{"formula": "Si-CH₃-terminated α-cristobalite SiO₂(101) at 4.9 groups nm⁻²", "case": "etch step (*O)3Si(CH3) + HF(g) + H2O(g) → (*O)3SiF + CH4(g) + H2O(g) (HF replacing CH3, with H2O as the proton's relay), simulation box with 1.63 nm² in-plane area", "xc": "HSE06-D3(BJ)//r2SCAN+rVV10", "calculated pre-reaction bandgap of the thin slab with surface states [eV]": 7.36, "slab valence band maximum (VBM) including surface states, relative to vacuum, before reaction [eV]": -8.14, "lowest unoccupied level of the slab relative to the vacuum level before reaction [eV]": -0.78, "calculated electronic gap of the thin slab model at the TS geometry, counting surface states [eV]": 6.90, "calculated electronic band gap of the thin slab model at the end of the step, including surface states, with any evolved gas removed [eV]": 7.53, "vacuum-aligned highest occupied level of the product slab, free of gaseous products [eV]": -8.31}